DFT results

We ran LDA on Zr₂Au₃In₂ (R-3m) (remark: doubtful: it includes the strain energy of another functional's geometry) and found that its E_form is -0.37 eV/atom.
We ran HSE06 on SnSi₅C₆ (P3m1) (remark: doubtful: it includes the strain energy of another functional's geometry) and found that its E_form is -0.02 eV/atom.
When Y₂Sc₃N₅ (C2/m) is calculated with WC (remark: doubtful: it includes the strain energy of another functional's geometry), the E_form is -1.96 eV/atom.
We ran HSE06 on Au₂AgIn (P4/mmm) and found that its E_form is -0.15 eV/atom.
When Ag₄Pt₂InAl (P-6m2) is calculated with GGA-PBEsol, the E_form is -0.17 eV/atom.
When Rb2SrSnS4 (I-42m) is calculated with r²SCAN, the E_form is -1.41 eV/atom.
We ran r²SCAN on ScInTe₂ (R-3m) and found that its E_form is -1.00 eV/atom.
When Sc2PdCu2 (I4/mmm) is calculated with SevenNet-l3i5 (machine-learned potential), the E_form is -0.55 eV/atom.
We ran SevenNet-0 (machine-learned potential) on Hf3SiO8 (I-42m) and found that its E_form is -3.35 eV/atom.
We ran LDA on MgPtSi (P4/nmm) and found that its E_form is -0.54 eV/atom.
We ran optB88-vdW on K₂PbZnF₆ (Fm-3m) and found that its E_form is -2.73 eV/atom.
When VRu₃ (P6₃/mmc) is calculated with HSE06 (remark: doubtful: it includes the strain energy of another functional's geometry), the E_form is -0.13 eV/atom.